Calculated properties

amorphous In-Ga-Zn oxide (In:Ga:Zn = 5:1:3), O atom (of those within 4 Å) whose 1s level changes most at an O vacancy holding one H (charge -1; with two electrons trapped on metals); HSE06 on r2SCAN geometries (remark: such values missed their lab check; a learned potential made the glass; most sites may ionize in a larger cell; most sites are probably less stable than at charge +1); 6-site mean of the magnitude of C_Q = eQV_zz/h for O-17 3.64 MHz; minimum magnitude of the ¹⁷O quadrupolar coupling constant C_Q over 6 sites 2.41 MHz; maximum magnitude of the ¹⁷O quadrupolar coupling constant C_Q over 6 sites 5.26 MHz; 1σ spread in the magnitude of C_Q(¹⁷O) across 6 sites 1.27 MHz
gas-phase dissociative ionization e⁻ + Pd(allyl)(OH) → Pd(allyl) + OH⁺ + 2 e⁻; r2SCAN-D4//ωB97X-D3(BJ) (remark: not checked against measurements); 0 K thermochemical threshold energy 16.58 eV
the gas-phase dissociative ionization e⁻ + GeMeF → GeF + CH3⁺ + 2 e⁻; r2SCAN-D4//ωB97X-D3(BJ) (remark: not checked against measurements); 0 K thermochemical threshold energy 12.76 eV
monoclinic ZrO2, P_{O}, Wyckoff position 4e, coordinated by 3 Zr and 1 O at an average distance of 2.21 Å; DD-RSH-CAM; closest phosphorus–zirconium distance, charge state -1 2.42 Å; P off-site displacement, q = -1 0.95 Å
NiCl2(10-14), reaction Ni(dmae)* + Cl* → Ni vacancy + NiCl(dmae)(g) (dmae = 2-dimethylaminoethoxide) at a top Ni atom (originally bonded to 5 Cl), 1.44 nm² cell; r2SCAN+rVV10 (remark: not checked against measurements); energy cost of releasing the etch product from the surface into the gas phase 3.76 eV
amorphous Al2O3 with 7.2 OH per nm², Cl atom (bonded to Ge; Cl-Ge 2.23 Å) of intact adsorbed GeCl4, coverage 0.90 per nm²; PBEsol ΔSCF on r2SCAN+rVV10 geometries (remark: its lab check passed, but had no case like this; one small patch, and a learned potential made the glass; the surface is metastable, as it has a lower form; a bond of the surface opens); Cl 2p3/2 binding energy (referenced to the vacuum level of the adsorbate-free surface, calibrated to one measured line) 203.73 eV
the gas-phase reaction H2O + SiH(NH2)3 → H2 + Si(OH)(NH2)3, second reactant: a molecular model of a hydride on nitride; surface modeled: silicon nitride; r2SCAN-D4//ωB97X-D3(BJ) (remark: not checked against measurements); ΔH‡ (298 K, singlet path, vs. separated reactants) 103.1 kJ/mol
NiAl (Pm-3m), free-standing 0.61 nm thick (110) film, 3 atomic layers; RPBE on rescaled r2SCAN geometries; DOS at EF 0.561 states/(eV atom)
C40 NbSi2 (P6222), r2SCAN structure; PBEsol + Boltzmann transport with a constant mean free path (remark: not checked against measurements); orbital magnetoresistance with the field perpendicular to the current (three-axis average, field × mean free path = 100 T nm) 0.63 %; orbital magnetoresistance with the field perpendicular to the current (three-axis average, field × mean free path = 1000 T nm) 27 %; orbital LMR at B × MFP = 100 T nm (mean of three axes) 0.49 %; orbital LMR at B × MFP = 1000 T nm (mean of three axes) 21 %
gaseous CoH(CO), name: carbonylhydridocobalt; binary-encounter-Bethe (BEB) theory on Hartree-Fock orbitals with an ωB97M-V threshold (remark: not checked against measurements; Hartree-Fock's electronic state may differ from DFT's); total electron ionization cross section at 10 eV 0.159 Å²; total electron ionization cross section at 12 eV 0.637 Å²; total electron ionization cross section at 15 eV 1.35 Å²; total electron ionization cross section at 20 eV 2.47 Å²; total electron ionization cross section at 30 eV 4.30 Å²; total electron ionization cross section at 50 eV 5.89 Å²
an isolated pair of neutral Na and Tc atoms, lowest electronic state found, spin-unrestricted; scalar-relativistic r2SCAN (remark: spin-contaminated, so the true ground state's may differ); 2M_S at R = 0.5 Å 2; 2M_S at R = 0.6 Å 2; 2M_S at R = 0.7 Å 2; 2M_S at R = 1.6 Å 2
gas-phase reaction SnMeCl3 → SnCl3 + Me; a collision-limit estimate on PBE0-D3(BJ) (remark: not checked against measurements); log10 of the upper limit to the high-pressure-limit rate constant (s⁻¹) at 200 °C -12.1; log10 of the upper limit to the high-pressure-limit rate constant (s⁻¹) at 300 °C -6.8; log10 of the upper limit to the high-pressure-limit rate constant (s⁻¹) at 400 °C -3.1
interstitial H in amorphous In-Ga-Zn oxide (In:Ga:Zn = 1:4:1), charge -1, as a hydroxyl whose O is bonded to Zn at 2.09 Å, In at 2.13 Å, Zn at 2.22 Å, with the next O 1.43 Å from H; DFT (r2SCAN) (remark: a learned potential made the glass; this method's wavenumbers just missed their lab check); O-H stretching frequency in the harmonic approximation 2266 cm-1; d(O–H) 1.041 Å; q_Bader(H) 0.63 e
an adlayer of atomic Al on Ru(0001), 1.02 nm² cell; rev-vdW-DF2 (remark: lies above a mixture of thinner and denser layers in rev-vdW-DF2); Φ(θ = 3.9 nm⁻²) 4.53 eV; q_Bader per adsorbate (average, 3.9 nm⁻²) 0.92 e; Φ(θ = 5.9 nm⁻²) 4.49 eV; q_Bader per adsorbate (average, 5.9 nm⁻²) 0.90 e; Φ(θ = 7.9 nm⁻²) 4.56 eV; q_Bader per adsorbate (average, 7.9 nm⁻²) 0.80 e
amorphous ternary oxide containing gallium and zinc in a mole ratio of 1 to 1, O atom (bonded to 4 Zn at 1.90 to 2.08 Å), pristine structure from quench run 1; DFT (r2SCAN) (remark: such values missed their lab check; a learned potential made the glass); ¹⁷O quadrupolar coupling constant C_Q 1.71 MHz; EFG tensor asymmetry 0.86
amorphous InGaZnO4 (cooled at 270 K/ps), O atom (bonded to 1 In and 3 Zn at 1.93 to 2.34 Å), defect-free, quenched sample 6; HSE06 on r2SCAN geometries (remark: such values missed their lab check; a learned potential made the glass); ¹⁷O quadrupolar coupling constant C_Q 2.70 MHz
one adsorbed Co atom at an A-type step (square, {100}-like step face) on Co(0001); transition-state theory on r2SCAN+rVV10 with RPBE's prefactor (remark: this method missed its lab check on barriers; only a scale, as the barrier is under 3 kT); rate constant k(25 °C) per path for terrace hops 2.6e+11 s⁻¹; rate constant k(100 °C) per path for terrace hops 4.1e+11 s⁻¹; rate constant k(250 °C) per path for terrace hops 6.8e+11 s⁻¹; rate constant k(400 °C) per path for terrace hops 9.1e+11 s⁻¹
neutral O atom interacting with a neutral Ni atom in vacuum, lowest state identified, atoms colliding head-on, vs. initial relative kinetic energy; scalar-relativistic Hartree-Fock (remark: not checked against measurements); minimum internuclear distance at a collision energy of 3000 eV 0.2392 Å
Ba3Hg10In (No. 71), relaxed using the r2SCAN functional, a the shortest axis and c the longest; DFT-PBEsol; areal ballistic conductance for transport normal to the (111) plane 0.283 ×10¹⁵ S/m²
wurtzite Zn0.67Mg0.33O with Y on 12.5% of the cation sites and compensating vacancies on 6.25% of the cation sites, stress-free, one quasi-random Zn23Mg16Y6O48 cell; r2SCAN+rVV10; mean basal-plane Born effective charge of O (⊥ c) -2.02 e; Z*33(O), mean, with axis 3 along c -2.09 e
c-BN, Li_{i}, charge state +1; DFT (r2SCAN); onsite force constant Φii of the lithium atom along any direction 28.8 eV/Å²
neutral F atom interacting with a neutral Tc atom in vacuum, pair energy minus the sum of the isolated-atom energies, lowest state found; scalar-relativistic PBE0 (remark: not checked against measurements); interaction energy at a separation of 0.5 Å 777.9 eV; interaction energy at a separation of 0.6 Å 423.4 eV; interaction energy at a separation of 0.7 Å 231.1 eV; interaction energy at a separation of 0.8 Å 130.0 eV; interaction energy at a separation of 0.9 Å 75.34 eV; interaction energy at a separation of 1 Å 44.27 eV
gaseous Ti(NCO)3, name: tris(isocyanato)titanium; ωB97M-V//ωB97X-D3(BJ) (remark: not checked against measurements); adiabatic ionization energy 8.43 eV
wurtzite-structure AlN containing 4.17 at.% indium and 4.17 at.% gadolinium relative to total cations, stress-free, Al44In2Gd2N48 SQS supercell, one configuration; r2SCAN+rVV10; effective coordination number of Al 4.0; average bond length of Al 1.897 Å; effective coordination number of In 4.0; average bond length of In 2.114 Å; effective coordination number of Gd 4.0; average bond length of Gd 2.210 Å
gaseous GaCl2(OiPr), name: dichloro(isopropoxo)gallium; binary-encounter-Bethe (BEB) theory on Hartree-Fock orbitals with an ωB97M-V threshold (remark: not checked against measurements); peak total electron-impact ionisation cross-section 17.4 Å²; peak position of the electron-impact ionization cross section 79 eV
breaking of the Si-O bond in a cluster model of SiO2, Si(OH)3-OSi(OH)3, on reaction with HF2⁻ in the aqueous phase, 4 additional explicit water molecules, 1 M etchant, associative mechanism; B3LYP-D4/C-PCM (remark: this method missed its lab check); ΔG(lower → upper point) at T = 25 °C using the barrier-determining pair from ωB97M-V 51.2 kJ/mol
polar orthorhombic (Pca21) Hf0.5Zr0.5O2 with Al on 6.25% of the cation sites and compensating vacancies on 1.56% of the O sites, epitaxially strained to the (111) plane of the polar phase at +1% biaxial strain, in its own lowest-energy orientation, single Hf15Zr15Al2O63 SQS; DFT-PBEsol (remark: not checked against measurements); pseudocubic lattice parameter, shortest axis 5.027 Å; intermediate pseudocubic lattice parameter 5.052 Å; longest pseudocubic lattice constant 5.258 Å
half-monolayer (2×1) phase of O in triply coordinated sites on Mo(110), Si atom (bonded to 2 H and 2 I) of intact adsorbed SiH2I2, adsorbate coverage of 0.89 per nm²; PBEsol ΔSCF on r2SCAN+rVV10 geometries (remark: not checked against measurements; at best metastable, as a reacted form is lower); ΔBE(Si 2p3/2) vs. Si bonded to 2 H and 2 I in SiH2I2(g) after adding Φ of the adsorbate-free surface -1.50 eV
gas-phase dissociation EtCpH → EtCp + H, parent molecule: 1-ethylcyclopentadiene; CCSD(T)//ωB97X-D3(BJ) (remark: not checked against measurements); bond cleavage energy at 0 K 3.46 eV
GaN, V_{Ga}-B_{Ga} pair, charge -3, atom: N with 3 Ga at 1.84 to 1.85 Å, 2.1 Å from the defect; PBEsol ΔSCF on r2SCAN geometries (remark: such values missed their lab check); N 1s core-level binding energy shift from the defect-free crystal -2.47 eV
clean copper (111) surface, butylamine adsorbed, 0.88 nm² supercell; rev-vdW-DF2//r2SCAN+rVV10 (remark: this method missed its lab check on desorption); molecular adsorption energy (negative if bound) -1.00 eV
reaction N2* → 2 N* on Si-terminated hexagonal MoSi2(10-11); RPBE//rev-vdW-DF2 (remark: not checked against measurements; the surface itself rearranges); reaction energy with each species adsorbed separately -0.69 eV